First-principles data

| compound | symmetry | system | functional | result |
|---|---|---|---|---|
| rhombohedral LiSc2TaO6 | R3 | +1.5% (0001) biaxial strain | r2SCAN | volume 11.8 Å3/atom |
| tetragonal Mg4NbSO4 | I4/m | - | HSE06 | computed band gap Eg 0.00 eV |
| orthorhombic LaYIn2O6 | Pmn21 | - | r2SCAN | ρ_calc 6.802 g/cm3; mean nearest-neighbor separation 2.190 angstrom; a-axis length 8.173 angstrom; b 5.891 angstrom; c 5.612 angstrom; average nearest-neighbor distance around La (CN = 8) 2.623 angstrom |
| orthorhombic PtPd2Zn | Pmmm | lattice fixed to that of PtPd2Al | vdW-DF-cx | average DOS within approximately ±0.4 eV of the Fermi level 0.838 states/eV per atom |
| orthorhombic TiRh5 | Cmmm | - | HSE06 | E_form -0.52 eV atom⁻¹ |
| trigonal GeSi10C | P3m1 | -0.75% (11-20) biaxial strain | optB86b-vdW | computed band gap Eg 0.00 eV |
| orthorhombic InGa3AsBi3 | Amm2 | - | PBEsol | minimum optical phonon frequency ω_min at the Γ point (imaginary modes negative) 26.00 cm⁻¹ |
| tetragonal Hf2TaAl | P4/mmm | - | MACE-MPA-0 (machine-learned potential) | C44 101.8 GPa; Poisson's ratio (Hill) 0.327; polycrystalline P-wave velocity 4.349 km/s; aggregate shear-wave velocity VS 2.206 km/s; θD^el 275.3 K |